Relaxed structures from a DFT study of interstitial O near the interface of Al2O3 on Ge(001)

They can include metastable forms and reference structures, such as a clean host or a free molecule. Learned potentials proposed many of the starting structures, and made any amorphous part.

A periodic cell (Al52Ge96H4O91), relaxed in r2SCAN:
243
Lattice="11.3521 0 0 0 11.3521 0 0.9681 0.4424 29.8057" pbc="T T T"
Ge 5.739 8.334 0.113
Ge 4.412 4.236 0.501
Ge 7.517 1.587 0.623
Ge 2.215 2.043 0.691
Ge 10.604 4.913 0.676
Ge 1.102 6.568 0.804
Ge 9.746 9.655 0.763
Ge 6.003 2.961 1.968
Ge 0.215 3.087 2.011
Ge 3.055 5.703 2.017
Ge 0.129 8.444 2.042
Ge 8.736 0.061 2.077
Ge 3.839 10.953 2.083
Ge 8.911 5.77 2.163
Ge 5.506 8.965 2.445
Ge 1.739 9.961 3.245
Ge 10.221 1.521 3.383
Ge 7.353 4.395 3.435
Ge 4.691 1.466 3.462
Ge 1.726 4.286 3.533
Ge 4.405 7.109 3.543
Ge 7.402 10.038 3.577
Ge 10.222 7.144 3.66
Ge 0.361 0.092 4.75
Ge 3.173 2.839 4.863
Ge 8.796 2.924 4.854
Ge 5.955 5.769 4.902
Ge 3.009 8.583 4.902
Ge 6.047 0.131 5.001
Ge 0.354 5.73 4.982
Ge 8.797 8.592 4.975
Ge 1.731 1.466 6.285
Ge 4.559 4.305 6.291
Ge 10.22 4.323 6.297
Ge 7.359 7.184 6.349
Ge 4.526 10.018 6.261
Ge 10.273 10.055 6.265
Ge 7.45 1.54 6.392
Ge 1.686 7.181 6.404
Ge 0.299 2.906 7.696
Ge 3.16 5.742 7.725
Ge 8.812 5.752 7.718
Ge 5.941 8.63 7.717
Ge 3.144 11.414 7.713
Ge 8.881 11.451 7.743
Ge 5.976 2.936 7.753
Ge 0.259 8.621 7.752
Ge 4.554 1.495 9.148
Ge 1.713 4.338 9.132
Ge 7.413 4.348 9.142
Ge 4.558 7.19 9.127
Ge 1.712 10.027 9.124
Ge 7.398 10.033 9.128
Ge 10.268 1.52 9.162
Ge 10.198 7.183 9.166
Ge 6.007 5.797 10.509
Ge 3.113 8.6 10.515
Ge 0.345 11.461 10.546
Ge 3.097 2.888 10.556
Ge 8.822 2.927 10.557
Ge 11.66 5.773 10.567
Ge 8.78 8.607 10.576
Ge 6.018 11.474 10.572
Ge 4.57 4.36 11.842
Ge 4.523 10.037 11.893
Ge 10.236 10.08 11.908
Ge 7.448 1.531 12.035
Ge 10.263 4.31 11.973
Ge 1.71 7.238 11.99
Ge 7.356 7.182 12.003
Ge 1.701 1.486 12.051
Ge 5.948 3.014 13.325
Ge 3.187 5.75 13.271
Ge 8.846 5.748 13.346
Ge 5.876 8.642 13.335
Ge 11.638 8.736 13.368
Ge 3.162 11.395 13.417
Ge 8.961 11.485 13.435
Ge 11.565 2.838 13.484
Ge 7.364 10.067 14.624
Ge 4.671 1.462 14.743
Ge 1.815 4.29 14.654
Ge 10.211 7.276 14.698
Ge 7.463 4.301 14.786
Ge 4.481 7.181 14.772
Ge 1.653 10.13 14.93
Ge 10.136 1.602 15.164
Ge 11.779 5.856 15.848
Ge 6.47 0.474 16.003
Ge 6.277 6.041 15.993
Ge 8.579 8.554 16.034
Ge 3.127 2.772 16.105
Ge 2.787 8.341 16.163
Ge 7.949 2.458 16.374
Ge 0.584 0.426 16.569
O 7.49 7.215 16.68
O 1.502 7.047 16.836
H 11.055 5.165 17.017
O 1.786 1.894 17.09
O 6.388 3.136 17.371
O 9.13 9.483 17.378
H 5.959 11.514 17.396
O 3.596 9.117 17.469
O 3.595 3.544 17.642
O 5.785 5.844 17.72
O 8.721 2.325 18.056
O 11.723 10.99 18.087
O 6.497 9.141 18.181
Al 5.259 4.218 18.391
Al 6.619 7.338 18.544
Al 1.857 3.142 18.565
Al 1.009 6.756 18.597
Al 4.806 9.168 18.681
O 1.699 5.084 18.813
Al 7.065 2.418 18.975
O 11.428 3.054 18.974
Al 8.369 9.364 18.983
O 5.785 1.291 19.216
O 1.293 8.323 19.201
O 10.769 6.208 19.337
O 8.157 7.57 19.391
Al 11.714 9.774 19.385
Al 9.884 2.215 19.531
O 5.081 7.674 19.576
O 6.631 3.964 19.721
O 4.382 4.774 19.823
O 10.079 9.16 19.835
O 4.478 10.395 19.909
Al 11.221 4.575 20.03
O 7.722 10.657 20.026
O 2.509 3.008 20.215
Al 6.04 11.297 20.2
O 8.118 1.89 20.343
Al 2.726 4.922 20.334
Al 9.802 7.434 20.33
O 10.271 0.689 20.544
O 9.786 3.738 20.672
O 1.374 10.7 20.687
Al 5.646 4.429 21.126
O 2.976 6.573 21.08
Al 3.114 10.478 21.068
O 1.075 4.969 21.287
Al 4.546 7.497 21.267
Al 8.542 11.668 21.346
Al 11.626 0.435 21.642
Al 8.424 3.125 21.597
O 5.672 6.123 21.701
O 11.186 7.395 21.729
O 8.798 6.976 21.817
Al 2.744 2.377 21.852
Al 1.416 6.624 21.922
O 3.475 0.653 21.996
O 4.599 3.286 22.038
O 3.525 8.997 21.985
O 6.305 11.54 21.969
O 6.262 8.509 22.102
O 0.98 1.893 22.302
O 7.286 4.222 22.333
Al 7.094 6.976 22.281
O 8.847 1.678 22.562
O 8.512 10.333 22.669
Al 4.944 0.613 23.031
Al 10.053 7.115 23.062
Al 6.779 9.856 23.115
O 11.285 10.866 23.142
O 2.603 3.245 23.469
O 1.747 6.727 23.582
Al 3.869 9.086 23.738
Al 4.324 3.459 23.782
O 5.131 10.389 23.835
Al 0.913 2.715 24.013
O 7.435 6.446 23.953
Al 9.766 10.243 23.961
Al 7.142 4.592 24.095
O 10.417 5.8 24.233
O 9.976 8.45 24.214
O 4.875 1.837 24.287
Al 8.917 1.86 24.269
O 4.431 7.598 24.336
O 10.338 2.932 24.402
O 5.322 4.776 24.492
Al 1.055 10.902 24.544
O 7.418 2.773 24.562
O 2.612 10.038 24.628
Al 0.814 5.942 24.719
O 7.153 9.114 24.829
O 1.335 1.238 25.005
O 9.1 11.596 24.963
O 0.939 4.255 25.16
Al 9.965 4.424 25.39
Al 4.913 6.343 25.372
Al 7.723 7.483 25.376
O 11.268 10.051 25.605
O 8.189 4.725 25.677
Al 5.238 1.491 26.023
Al 10.729 8.247 25.988
O 12.06 6.987 26.141
O 6.634 0.397 26.191
Al 7.369 3.235 26.323
Al 6.505 9.991 26.303
Al 3.278 10.183 26.342
O 3.767 0.61 26.417
O 6.348 6.867 26.395
O 9.085 7.593 26.491
O 2.831 3.117 26.644
Al 2.149 1.468 26.655
O 3.839 5.929 26.734
Al 8.508 11.69 26.698
O 5.716 2.999 26.792
O 8.618 2.166 26.864
Al 0.97 3.874 26.937
O 4.912 9.561 26.899
O 10.514 4.085 27.034
O 2.744 8.563 26.974
O 8.11 9.976 27.16
Al 2.177 6.869 27.27
O 1.756 11.045 27.251
O 12.021 2.202 27.463
Al 11.336 10.558 27.463
O 10.085 0.423 27.577
Al 3.506 4.379 27.61
O 10.793 8.885 27.69
Al 10.228 2.295 27.757
O 1.822 5.128 27.849
Al 6.381 6.74 28.145
Al 9.052 8.725 28.066
Al 3.901 8.693 28.386
H 4.823 0.99 28.503
O 7.721 7.721 28.822
O 6.258 5.197 28.885
O 2.669 7.351 28.98
Al 2.166 11.116 29.043
H 10.983 4.998 29.133
O 5.294 7.807 29.114
O 6.396 10.249 29.052
O 2.549 1.431 29.273
O 3.98 3.857 29.34
O 11.831 10.736 29.316
O 7.209 1.375 29.383
O 9.746 2.679 29.43
O 3.443 10.047 29.386
Ge 5.714 11.778 29.58
O 9.326 9.359 29.798

A periodic cell (Al52Ge96H4O91), relaxed in HSE06:
243
Lattice="11.3521 0 0 0 11.3521 0 0.9681 0.4424 29.8057" pbc="T T T"
O 8.47 8.781 0.018
Ge 2.09 1.96 0.542
Ge 4.416 4.258 0.461
Ge 4.978 10.592 0.485
Ge 7.165 7.69 0.647
Ge 7.46 1.43 0.687
Ge 10.665 4.777 0.832
Ge 1.048 6.526 0.82
Ge 9.834 9.691 0.836
O 7.829 6.181 1.132
Ge 3.328 0.313 1.93
Ge 5.989 2.951 1.931
Ge 3.09 5.757 1.93
Ge 0.388 2.986 2.002
Ge 0.196 8.454 2.071
Ge 5.773 8.913 2.125
Ge 8.79 0.075 2.176
Ge 8.99 5.59 2.348
Ge 1.743 10.08 3.234
Ge 10.314 1.516 3.428
Ge 4.482 7.216 3.368
Ge 4.65 1.595 3.511
Ge 1.813 4.329 3.5
Ge 7.359 4.266 3.527
Ge 7.386 10.044 3.595
Ge 10.205 7.227 3.678
Ge 0.381 0.095 4.813
Ge 5.96 5.817 4.824
Ge 3.086 8.651 4.787
Ge 5.991 0.141 4.949
Ge 3.192 2.945 4.936
Ge 8.827 2.866 4.896
Ge 0.346 5.742 4.911
Ge 8.783 8.643 5.018
Ge 1.749 1.511 6.303
Ge 10.239 4.34 6.284
Ge 4.58 4.411 6.305
Ge 1.719 7.225 6.289
Ge 7.352 7.189 6.337
Ge 4.524 10.039 6.257
Ge 10.27 10.087 6.3
Ge 7.426 1.507 6.373
Ge 0.3 2.938 7.7
Ge 5.994 2.979 7.72
Ge 3.147 5.814 7.708
Ge 8.822 5.768 7.698
Ge 0.289 8.627 7.709
Ge 5.938 8.644 7.705
Ge 3.154 11.445 7.713
Ge 8.856 11.459 7.762
Ge 4.57 1.532 9.129
Ge 1.716 4.378 9.117
Ge 7.424 4.37 9.132
Ge 4.543 7.233 9.126
Ge 10.216 7.202 9.137
Ge 1.714 10.047 9.105
Ge 7.388 10.039 9.136
Ge 10.251 1.553 9.154
Ge 3.1 2.92 10.534
Ge 6 5.82 10.486
Ge 3.103 8.634 10.519
Ge 11.687 11.482 10.518
Ge 8.815 2.954 10.56
Ge 11.657 5.796 10.559
Ge 8.788 8.616 10.562
Ge 6.016 11.501 10.565
Ge 4.568 4.386 11.829
Ge 4.514 10.07 11.888
Ge 10.233 10.102 11.89
Ge 1.693 1.511 12.023
Ge 7.442 1.554 12.034
Ge 10.26 4.335 11.969
Ge 7.354 7.196 11.986
Ge 1.698 7.263 11.987
Ge 5.935 3.037 13.318
Ge 3.178 5.77 13.258
Ge 8.836 5.767 13.343
Ge 5.87 8.66 13.316
Ge 11.623 8.762 13.362
Ge 3.146 11.424 13.404
Ge 8.961 11.506 13.421
Ge 11.555 2.853 13.468
Ge 1.801 4.309 14.639
Ge 7.358 10.091 14.6
Ge 4.647 1.492 14.733
Ge 10.19 7.305 14.696
Ge 7.444 4.328 14.783
Ge 4.467 7.204 14.758
Ge 1.642 10.154 14.92
Ge 10.121 1.621 15.151
Ge 11.773 5.887 15.833
Ge 6.457 0.499 15.974
Ge 6.254 6.064 15.994
Ge 8.548 8.576 16.033
Ge 3.097 2.788 16.103
Ge 2.772 8.361 16.154
Ge 7.921 2.486 16.363
Ge 0.566 0.442 16.554
O 7.448 7.252 16.668
O 1.502 7.066 16.816
H 11.052 5.205 17.011
O 1.755 1.911 17.075
O 6.353 3.152 17.362
O 9.084 9.503 17.378
H 5.962 11.514 17.367
O 3.581 9.133 17.455
O 3.561 3.553 17.637
O 5.77 5.856 17.716
O 8.687 2.35 18.034
O 11.69 10.998 18.062
O 6.463 9.163 18.194
Al 5.23 4.23 18.387
Al 6.581 7.362 18.54
Al 1.822 3.158 18.558
Al 0.974 6.766 18.577
Al 4.771 9.188 18.68
O 1.667 5.098 18.791
Al 7.024 2.415 18.952
O 11.391 3.071 18.959
Al 8.333 9.375 18.982
O 5.769 1.266 19.186
O 1.242 8.335 19.169
O 10.731 6.216 19.308
O 8.122 7.582 19.379
Al 11.675 9.788 19.364
Al 9.844 2.238 19.515
O 5.038 7.69 19.562
O 6.575 3.945 19.723
O 4.342 4.788 19.809
O 10.045 9.17 19.825
O 4.438 10.406 19.911
Al 11.178 4.588 20.008
O 7.692 10.664 20.036
O 2.469 3.021 20.207
Al 6.009 11.297 20.201
O 8.09 1.894 20.312
Al 2.686 4.933 20.314
Al 9.769 7.442 20.312
O 10.247 0.716 20.531
O 9.736 3.755 20.645
O 1.339 10.711 20.67
Al 5.594 4.44 21.12
O 2.928 6.583 21.066
Al 3.075 10.491 21.066
Al 4.497 7.509 21.249
Al 8.534 0.331 21.323
O 1.037 4.97 21.258
Al 11.604 0.458 21.626
Al 8.365 3.142 21.562
O 5.627 6.141 21.675
O 11.141 7.373 21.696
O 8.752 6.989 21.799
Al 2.696 2.405 21.855
Al 1.368 6.612 21.906
O 3.421 0.667 21.994
O 4.531 3.314 22.039
O 3.485 9.007 21.982
O 6.231 11.529 21.974
O 6.218 8.525 22.087
O 0.943 1.911 22.303
O 7.227 4.23 22.309
Al 7.047 6.994 22.254
O 8.784 1.702 22.535
O 8.477 10.361 22.65
Al 4.876 0.613 23.041
Al 10.013 7.113 23.035
Al 6.734 9.887 23.077
O 11.257 10.906 23.125
O 2.544 3.268 23.475
O 1.677 6.703 23.567
Al 3.823 9.085 23.738
Al 4.264 3.473 23.784
O 5.081 10.391 23.846
O 7.36 6.451 23.92
Al 9.742 10.272 23.935
Al 0.867 2.713 24.029
Al 7.076 4.603 24.07
O 9.994 8.48 24.137
Al 8.84 1.867 24.243
O 10.352 5.802 24.218
O 4.79 1.844 24.286
O 4.379 7.603 24.349
O 10.269 2.921 24.398
O 7.345 2.785 24.535
O 5.263 4.786 24.494
Al 1.026 10.931 24.533
O 2.565 10.037 24.627
Al 12.095 5.933 24.71
O 7.096 9.134 24.798
O 9.011 11.6 24.943
O 1.29 1.252 25.026
O 0.848 4.252 25.172
Al 7.582 7.481 25.337
Al 9.899 4.414 25.375
Al 4.834 6.346 25.4
O 11.195 10.086 25.549
O 8.121 4.728 25.643
Al 10.688 8.272 25.893
Al 5.135 1.497 26.028
O 6.545 0.419 26.117
O 11.987 6.997 26.119
Al 6.378 10.019 26.215
Al 7.272 3.255 26.291
O 9.002 7.658 26.347
O 3.686 0.605 26.445
O 6.267 6.894 26.413
Al 3.223 10.166 26.353
Al 2.082 1.46 26.723
O 2.731 3.112 26.664
O 3.721 5.89 26.707
Al 8.374 11.71 26.665
O 5.632 2.997 26.79
O 8.483 2.168 26.876
Al 0.875 3.855 26.949
O 4.856 9.63 26.939
O 10.417 4.067 27.03
O 2.724 8.526 26.954
O 7.891 10.027 27.236
O 1.66 10.998 27.212
Al 2.09 6.851 27.264
Al 11.23 10.588 27.399
O 9.958 0.413 27.527
O 11.904 2.182 27.464
Al 3.419 4.366 27.619
O 10.658 8.928 27.6
Al 10.107 2.285 27.739
Al 8.924 8.718 27.837
O 1.736 5.103 27.869
Al 6.259 6.853 28.208
Al 3.778 8.633 28.447
O 6.211 5.221 28.839
O 7.769 7.69 28.751
O 2.543 1.391 29.033
O 2.402 7.384 28.971
H 5.577 10.408 28.972
Al 2.081 11.074 28.982
O 5.086 7.725 29.066
H 10.936 4.964 29.315
O 11.724 10.779 29.279
O 9.568 2.574 29.406
O 3.952 3.779 29.379
O 3.25 9.965 29.448
O 7.273 0.748 29.727

A periodic cell (Al52Ge96H4O91, charge -1, net moment 1 μB), relaxed in HSE06:
243
Lattice="11.3521 0 0 0 11.3521 0 0.9681 0.4424 29.8057" pbc="T T T"
Ge 5.717 8.349 0.103
Ge 4.399 4.241 0.504
Ge 7.505 1.6 0.637
Ge 2.236 2.059 0.688
Ge 10.509 4.925 0.819
Ge 1.06 6.544 0.822
Ge 9.742 9.659 0.761
Ge 6.011 2.993 1.988
Ge 0.234 3.061 1.998
Ge 3.041 5.703 2.017
Ge 8.651 6.046 1.984
Ge 8.744 0.072 2.083
Ge 0.11 8.433 2.058
Ge 3.859 10.914 2.118
Ge 5.51 8.953 2.455
Ge 1.739 9.946 3.241
Ge 10.243 1.511 3.396
Ge 7.426 4.441 3.407
Ge 4.703 1.464 3.453
Ge 1.733 4.262 3.528
Ge 4.414 7.084 3.546
Ge 10.16 7.093 3.615
Ge 7.417 10.028 3.577
Ge 0.372 0.077 4.754
Ge 8.798 2.923 4.831
Ge 3.186 2.83 4.859
Ge 0.334 5.723 4.934
Ge 5.975 5.741 4.889
Ge 3.014 8.569 4.893
Ge 6.055 0.124 4.99
Ge 8.819 8.58 4.968
Ge 1.738 1.462 6.283
Ge 4.568 4.3 6.286
Ge 10.225 4.314 6.283
Ge 7.357 7.183 6.338
Ge 4.53 10.011 6.251
Ge 10.278 10.048 6.265
Ge 7.464 1.534 6.375
Ge 1.673 7.161 6.377
Ge 0.301 2.907 7.688
Ge 5.987 2.929 7.743
Ge 3.156 5.736 7.711
Ge 8.818 5.749 7.701
Ge 0.263 8.608 7.742
Ge 5.944 8.627 7.712
Ge 3.151 11.41 7.708
Ge 8.886 11.447 7.739
Ge 4.564 1.489 9.144
Ge 1.717 4.332 9.128
Ge 7.422 4.345 9.133
Ge 4.555 7.184 9.116
Ge 1.718 10.017 9.114
Ge 7.404 10.03 9.125
Ge 10.274 1.518 9.157
Ge 10.202 7.173 9.161
Ge 6.011 5.793 10.498
Ge 3.116 8.593 10.513
Ge 0.353 11.457 10.536
Ge 3.103 2.884 10.551
Ge 8.827 2.925 10.553
Ge 11.664 5.768 10.565
Ge 8.785 8.6 10.573
Ge 6.026 11.469 10.572
Ge 4.576 4.358 11.837
Ge 4.527 10.032 11.891
Ge 10.245 10.077 11.901
Ge 1.705 1.482 12.048
Ge 7.454 1.53 12.036
Ge 10.268 4.306 11.973
Ge 1.711 7.235 11.992
Ge 7.359 7.175 12
Ge 5.953 3.015 13.325
Ge 3.191 5.745 13.269
Ge 8.849 5.743 13.347
Ge 5.88 8.636 13.333
Ge 11.643 8.738 13.37
Ge 3.168 11.395 13.414
Ge 8.972 11.483 13.429
Ge 11.567 2.832 13.484
Ge 7.37 10.07 14.614
Ge 4.669 1.47 14.742
Ge 1.814 4.289 14.655
Ge 10.206 7.282 14.701
Ge 7.463 4.302 14.793
Ge 4.484 7.176 14.773
Ge 1.666 10.128 14.933
Ge 10.142 1.59 15.164
Ge 11.787 5.869 15.85
Ge 6.48 0.484 15.988
Ge 6.279 6.042 16.007
Ge 8.571 8.556 16.04
Ge 3.121 2.771 16.113
Ge 2.799 8.339 16.169
Ge 7.962 2.461 16.374
Ge 0.595 0.421 16.568
O 7.477 7.229 16.682
O 1.515 7.051 16.833
H 11.068 5.191 17.031
O 1.784 1.893 17.093
O 6.392 3.143 17.378
O 9.12 9.479 17.384
H 5.978 11.492 17.376
O 3.611 9.101 17.477
O 3.591 3.538 17.648
O 5.796 5.843 17.732
O 8.726 2.334 18.054
O 11.728 10.978 18.079
O 6.498 9.144 18.203
Al 5.266 4.215 18.401
Al 1.859 3.145 18.57
Al 1.004 6.752 18.593
Al 6.621 7.344 18.553
Al 4.808 9.167 18.694
O 1.701 5.085 18.809
Al 7.066 2.41 18.968
O 11.429 3.056 18.98
Al 8.375 9.359 18.99
O 5.808 1.262 19.196
O 1.28 8.316 19.194
O 10.768 6.202 19.334
O 8.162 7.567 19.392
Al 11.716 9.772 19.382
Al 9.881 2.219 19.538
O 5.084 7.676 19.586
O 6.619 3.943 19.733
O 4.382 4.777 19.826
O 10.084 9.154 19.835
O 4.481 10.395 19.919
Al 11.22 4.574 20.027
O 7.736 10.65 20.039
O 2.51 3.014 20.219
Al 6.054 11.286 20.201
O 8.125 1.888 20.336
Al 2.725 4.926 20.33
Al 9.806 7.431 20.333
O 10.278 0.697 20.553
O 9.781 3.739 20.667
O 1.38 10.696 20.687
Al 5.642 4.432 21.133
O 2.971 6.574 21.08
Al 3.12 10.48 21.077
O 1.076 4.968 21.276
Al 4.543 7.499 21.276
Al 8.544 0.318 21.354
Al 11.636 0.436 21.646
Al 8.414 3.128 21.59
O 5.671 6.128 21.701
O 11.178 7.381 21.725
O 8.794 6.982 21.818
Al 2.748 2.383 21.858
Al 1.409 6.615 21.919
O 3.482 0.658 21.99
O 4.595 3.292 22.044
O 3.527 8.999 21.993
O 6.309 11.544 21.964
O 6.266 8.51 22.108
O 0.992 1.891 22.304
O 7.284 4.233 22.324
Al 7.093 6.978 22.286
O 8.837 1.687 22.556
O 8.515 10.339 22.678
Al 4.948 0.612 23.026
Al 10.048 7.116 23.064
Al 6.784 9.852 23.124
O 11.299 10.872 23.145
O 2.606 3.245 23.472
O 1.731 6.713 23.575
Al 4.326 3.455 23.788
Al 3.873 9.09 23.75
O 5.134 10.39 23.822
Al 0.918 2.715 24.018
O 7.432 6.451 23.953
Al 9.781 10.25 23.966
Al 7.137 4.598 24.09
O 10.409 5.801 24.227
O 9.982 8.456 24.204
O 4.873 1.831 24.283
Al 8.916 1.865 24.265
O 4.422 7.591 24.329
O 10.339 2.931 24.381
O 7.416 2.78 24.535
O 5.316 4.78 24.489
O 2.617 10.044 24.637
Al 1.06 10.91 24.559
Al 12.151 5.948 24.723
O 7.14 9.112 24.833
O 9.1 11.601 24.949
O 1.338 1.246 25.01
O 0.923 4.258 25.151
Al 9.962 4.415 25.373
Al 4.898 6.345 25.379
Al 7.706 7.484 25.382
O 11.254 10.061 25.593
O 8.187 4.719 25.656
Al 5.236 1.485 26.024
Al 10.712 8.258 25.982
O 12.047 7.009 26.126
O 6.632 0.394 26.172
Al 7.37 3.228 26.296
Al 6.495 9.994 26.311
O 3.759 0.622 26.428
O 6.335 6.861 26.397
Al 3.271 10.194 26.361
O 9.071 7.607 26.482
Al 2.143 1.483 26.672
O 2.812 3.136 26.657
O 3.819 5.943 26.734
Al 8.505 11.69 26.681
O 8.621 2.162 26.824
O 5.732 2.986 26.771
Al 0.945 3.88 26.932
O 4.898 9.558 26.875
O 10.496 4.08 27.015
O 2.728 8.572 26.986
O 8.102 9.987 27.149
O 1.744 11.057 27.244
Al 2.146 6.888 27.28
O 12.006 2.21 27.458
Al 11.326 10.568 27.467
O 10.076 0.43 27.561
Al 3.452 4.415 27.625
O 10.778 8.896 27.674
Al 10.212 2.299 27.753
O 1.781 5.154 27.819
Al 9.041 8.746 28.067
Al 6.367 6.748 28.151
Al 3.867 8.684 28.405
H 4.814 1.028 28.556
O 7.697 7.752 28.806
O 6.261 5.22 28.905
O 2.634 7.349 28.993
O 6.356 10.251 29.037
Al 2.156 11.134 29.044
O 5.276 7.815 29.113
H 11.077 5.016 29.203
O 2.542 1.441 29.276
O 3.956 3.909 29.324
O 11.823 10.739 29.309
O 7.206 1.346 29.428
O 9.71 2.675 29.411
O 3.425 10.058 29.37
Ge 5.702 11.775 29.617
O 9.323 9.393 29.772
